Within r2SCAN, inverse Heusler GaCoMn₂ (F4̄3m, no. 216) (remark: doubtful: the run may have ended in a false, metastable or unconverged electronic or spin state) is found to have a ΔHf of -0.15 eV atom⁻¹. RhIrLa₂B₂N₂(001) surface (P4̄m2, no. 115) (15.0 Å thick layer) was studied in r2SCAN, where its vacuum work function equals 1.81 eV.